Simulation summary

| Crystal | Space group | Theory | Remark | Bulk modulus [GPa] |
|---|---|---|---|---|
| BaSrMgS2I2 | I4mm | PBEsol | - | 37 |
| Au3SnSb2 | Fmmm | PET-OMAD-S (machine-learned potential) | - | 86 |
| Mg4Se4SnTe | Cm | PET-OMat-S (machine-learned potential) | - | 31 |
| V8AlGe2 | C2/m | PBEsol | - | 186 |
| CrPd8 | I4/mmm | PET-OMat-S (machine-learned potential) | not the ground state | 155 |
| GaMnNiPd | I-4m2 | PBEsol | - | 175 |
| CdCrIO6 | P312 | PBEsol | not the ground state | 124 |
| Li3Lu3SSe5 | Cm | HSE06 | - | 46 |
| Be3HgS2Te2 | Cmm2 | WC | - | 66 |
| HfTi2Pt2NiAl3 | Amm2 | PET-OMat-S (machine-learned potential) | - | 147 |
| ordered Ga0.4Al0.6As0.2Sb0.8 | Cm | PBEsol | - | 56 |
| Pt4Si | P4/nmm | SevenNet-0 (machine-learned potential) | - | 228 |
| AlHf3Ru4 | Pmmm | r²SCAN | - | 212 |
| Cu3La2Si | P63/mmc | PBEsol | - | 91 |
| Pb4S5Sn | C2/m | PBEsol | - | 60 |
| AgAs3Si2 | Cc | PET-MAD-S 1.6 (machine-learned potential) | - | 67 |
| Al2Fe5 | R-3m | PBEsol | - | 180 |
| Pb6S5Te | P2/m | PBEsol | - | 57 |
| ScZrGe4 | Amm2 | PET-MAD-S 1.6 (machine-learned potential) | - | 92 |
| Al2As3B3Sb2 | Imm2 | PET-MAD-S 1.6 (machine-learned potential) | - | 86 |
| BMg2Pd2Pt4 | I4/mmm | PET-OMAD-S (machine-learned potential) | - | 170 |
| AlN2W | P3m1 | PET-OMAD-S (machine-learned potential) | - | 244 |
| Ga3PdSn | P21/m | PBEsol | - | 83 |
| Ag7Au2 | C2/m | PBEsol | - | 130 |
| pyrochlore In2Ir2O7 | - | r²SCAN | - | 215 |
| CoCrP2 | P21/m | PBEsol | - | 219 |
| Hf3N8TaZr4 | P3m1 | PET-OMat-S (machine-learned potential) | - | 248 |
| CLa2NNi4Sb2 | C2/m | MACE-MPA-0 (machine-learned potential) | - | 96 |
| Mg2Zn3Al2 | C2/m | PBEsol | - | 66 |
| ordered Zr2.5Ti1.5CoAg3 | I4mm | MACE-MPA-0 (machine-learned potential) | - | 104 |
| AlBa4Ca8Pb3 | Cm | PET-OMat-S (machine-learned potential) | - | 20 |
| ordered KRhSe1.5S0.5 | Cm | HSE06 | - | 62 |